LDA gives a neutral sulfur-site vacancy (VS) (site 3 of 3) in Hf2Zr2S3Se5 (P1, No. 1) (24-atom cell) (remark: doubtful: the moment doesn't fit the electron count, so bands are partly filled on this k-mesh) a computed electronic gap between occupied and empty levels of 0.000 eV.